Within DFT-r2SCAN, cubic GaN (under uniaxial strain of +2.25% in the [111] direction) is found to have an E$_{strained}$ − E$_{unstrained}$ of 6.597 meV/atom and an applied uniaxial stress (σ > 0 for tension) of 8.292 GPa.